Computed values

Formula  Space group  Functional  Energy of mixing from CdHg3Se4 and CdHg3S4 in the P-43m structure [meV/atom]
CdHg3Se3S  R3m  mBEEF  4.485